Computed values

[DFT (PBE)] Al5In3P4As2Sb2 (space group Cm) (remark: doubtful: it includes the strain energy of another functional's geometry): ΔH_mix relative to In₄P₂AsSb (Pm) and Al₄P₂AsSb (Pm) = 13.86 meV atom⁻¹